Formula	System	Method	Remark	G_rel of the product complex (25 °C, reference: infinitely separated reactants) [kJ/mol]
HF attack on the phosphosilicate glass (PSG) model cluster SiF₃-OPO(OH)₂ in water with rupture of the Si–O bond	associative pathway, 3 additional explicit waters, etchant concentration 1 mol/L	ωB97M-V/C-PCM//B3LYP-D4	this method missed its lab check	-34.5
neutral-water cleavage of the Si-Si bond in SiH₃-SiH₃, a cluster model for silicon, in the aqueous phase	microsolvated by 6 additional waters, in pure water, associative channel	PBE0-D3(BJ)/SMD//B3LYP-D4	this method missed its lab check	-37.7
Sc–N bond cleavage in Sc(OH)F(H₂O)-NHSc(OH)₂(H₂O) (a cluster model of ScN) by HF₂⁻ in aqueous solution	1 M etchant, 3 more waters treated explicitly, bond from the metal to the incoming group forms first	LC-ωPBE-D3(BJ)/SMD//B3LYP-D4	this method missed its lab check; includes the metal's uptake of water; the metal may hold too few waters; forms with a further bridge, which can be much lower, were left out	-200.3
Sn-O bond scission in SnF₃-OSi(OH)₃ (Sn silicate cluster model) by H₂O₂ in water without O-O bond cleavage	1 M etchant, 3 more waters treated explicitly, bond from the metal to the incoming group forms first	r²SCAN-D4/SMD//B3LYP-D4	this method missed its lab check; includes the metal's uptake of water; the metal may hold too few waters; forms with a further bridge, which can be much lower, were left out	-109.5
Ga–O bond cleavage in Ga(OH)₂(H₂O)-OGa(OH)₂(H₂O) (a cluster model of Ga₂O₃) by H₂PO₄⁻ in aqueous solution	1 M etchant, 3 more waters treated explicitly, bond from the metal to the incoming group forms first	ωB97M-V/C-PCM//B3LYP-D4	this method missed its lab check; includes the metal's uptake of water; the metal may hold too few waters; forms with a further bridge, which can be much lower, were left out	-49.9